- amorphous In-Ga-Zn oxide (In:Ga:Zn = 10:1:1), Zn atom (with a share of the trapped electrons; neighbours O at 1.91 and 1.93 Å; nearest metal In at 2.57 Å; 4.62 Å from the defect) at interstitial H (charge -1; as a hydroxyl; nearest metals In at 2.6 Å, Ga at 2.6 Å, Ga at 2.8 Å, In at 2.8 Å and In at 3.1 Å): LAK on r²SCAN geometries (remark: such values missed their lab check; a learned potential made the glass; it may ionize in a larger cell; metals trap two of the electrons, and in HSE06 such forms are almost never as stable as charge +1; includes a lasting rearrangement of the glass) ⁶⁷Zn quadrupole coupling C_Q (eQV_zz/h) 45.3 MHz, asymmetry parameter η of the electric field gradient tensor 0.32